* PNBrCl in Cm, 1 + 1 superlattice: rev-vdW-DF2 energy of formation -0.57 eV/atom
* TaMoCu3Ni3 in P3m1, 2 + 2 superlattice: PBEsol energy of formation 0.06 eV/atom